Calculated properties

## CaCdSn in P63/mmc
SG4 results
density of states N(E) averaged over approximately E_F ± 0.2 eV: 0.278 states/eV per atom